First-principles data

* ordered Mg3Si1.5Ge0.5 (Amm2): LAK (remark: doubtful: it includes the strain energy of another functional's geometry) enthalpy of mixing ΔH_mix from the P4/mbm end members Mg3Si2 and Mg3Ge2 3.305 meV per atom